First-principles data

Within revPBE, BaPbZr2O6 [P4/mmm] is found to have a formation energy of -2.7 eV per atom.
Within DFT (PBEsol), SrZrNi4P4 [C2/m] is found to have a density of states within about 0.4 eV of the Fermi level of 0.363 states/eV per atom.